When Zn on Al's site next to Zn on Al's site in α-Al2O3 (R-3c) (charge +1, spin 3/2, about C1 symmetry, nucleus: Al with 6 O at 1.83 to 1.98 Å, 1.95 Å from the atom with the most spin) is calculated with HSE06 (remark: the ground state is unsure), the ²⁷Al nuclear quadrupole coupling constant (NQCC) is 3.15 MHz, the η is 0.69, the net unpaired spin inside the atomic Voronoi polyhedron is -0.011 electrons, the s-projected spin magnetization within the atom's PAW sphere is -0.003 electrons, the p contribution to the site's PAW-sphere spin magnetisation is -0.005 electrons and the d-projected spin magnetization within the atom's PAW sphere is -0.003 electrons.

We ran PBEsol on HSE06 geometries on a Ca_Al-Zn_Al pair in wurtzite aluminum nitride (charge +1, spin 3/2, about Cs symmetry, nucleus: Al with 4 N at 1.86 to 1.89 Å, 3.97 Å from the atom with the most spin, mean of 2 alike) (remark: a state with opposed spins is lower; the ground state is unsure) and found that its ²⁷Al nuclear quadrupole coupling constant (NQCC) is -3.04 MHz and its net unpaired spin inside the atomic Voronoi polyhedron is 0.002 electrons.